Simulation summary

Formula; System; Theory; r_min(Rh–O), charge state q = 0 [Å]; Rh displacement from the ideal lattice site, charge state 0 [Å]; r_min(Rh–O), charge state q = -1 [Å]; Rh displacement from the ideal lattice site, charge state -1 [Å]
rhombohedral BTO; barium-site rhodium; HSE06; 1.99; 1.39; 2.06; 1.64